Computed values

formula & symmetry & system & functional & remark & result \\
\hline
Ca and Ti co-doped wurtzite AlN (16.7% and 16.7% of cation sites, respectively) & - & (0001) thin film under +3% biaxial strain, one quasirandom Al$_{32}$Ca$_{8}$Ti$_{8}$N$_{48}$ supercell & GGA-PBEsol & not checked against measurements & longitudinal sound speed along c at open circuit 8.02 km/s \\
low-cristobalite SiO$_{2}$ (101) facet terminated by single silanols at 4.9/nm² & - & C atom (in C8H19MoN2; bonded to 3 H and C; one of 6 alike) of the adsorbed product of the step O-Mo(NtBu)2(NMe2)* → O-MoH(NtBu)2* + MeN=CH2 (earlier: Mo(NtBu)2(NMe2)2 binds at O-H and loses NMe2 as HNMe2), surface coverage 0.61 nm⁻² & PBEsol ΔSCF on r2SCAN+rVV10 geometries & not checked against measurements; the product may have lower forms & core-level C 1s binding-energy shift (relative to C bonded to 3 H and C in gaseous Mo(NtBu)2(NMe2)2) 0.10 eV \\
diamond cubic silicon & Fd$\bar{3}$m, cubic & complex formed by In on a lattice site and C at an interstitial site, charge 0, spin 1/2, about Cs symmetry, nucleus: Si with 4 Si at 2.33 to 2.36 Å, 3.16 Å from the atom with the most spin, mean of 2 alike & r2SCAN on HSE06 geometries & sensitive to the k-mesh; rough, as it's sensitive to the k-mesh; the isotropic part lacks core polarization & isotropic ²⁹Si hyperfine coupling a -35.5 MHz; axial ²⁹Si hyperfine coupling b (A∥ = a + 2b) -4.76 MHz \\
gas-phase reaction Ir(Me-amd)(CO)2 + NH3 → Ir(NH2)(CO)2 + HMe-amd & - & Me-amd: N,N'-dimethylacetamidinato & transition-state theory on CCSD(T)//PBE0-D3(BJ) & not checked against measurements; the saddle lies below the separated products; the reactants first form a complex; the barrier from the reactants' complex may be much higher & log10 of the rate per molecule in s⁻¹ under 100 Pa of the co-reactant (200 °C) -5.6; log10 of the rate per molecule in s⁻¹ under 100 Pa of the co-reactant (300 °C) -3.0; log10 of the rate per molecule in s⁻¹ under 100 Pa of the co-reactant (400 °C) -1.2 \\